Simulation summary

cyclo[C(C(C)(CH2))CCHC(CH2)CHCH](ads) + O(ads) → cyclo[C(C(C)(CH2))CCC(CH2)CHCH](ads) + OH(ads) on Ru(10-15)
functional: RPBE//rev-vdW-DF2
remark: a lower minimum lies just before the saddle
reaction barrier referenced to the separately adsorbed reactants: 1.61 eV

reaction CH3C* + O* → CH2C* + OH* on the Ir(211) surface
functional: rev-vdW-DF2
remark: this method missed its lab check
reaction barrier referenced to the separately adsorbed reactants: 1.31 eV

reaction CH2C(O)CC(C)O* + O* → CHC(O)CC(C)O* + OH* on the Mo(321) surface
functional: rev-vdW-DF2
remark: this method missed its lab check
reaction barrier referenced to the separately adsorbed reactants: 1.16 eV

reaction Rh(chd)* + O* → Rh(cyclo[CH2CHCHCHCHCH])* + OH* on Rh(211), chd: 1,3-cyclohexadiene
functional: r2SCAN+rVV10//rev-vdW-DF2
remark: the same calculation in rev-vdW-DF2 missed its lab check; the slab's lower magnetic state isn't used
reaction barrier referenced to the separately adsorbed reactants: 1.40 eV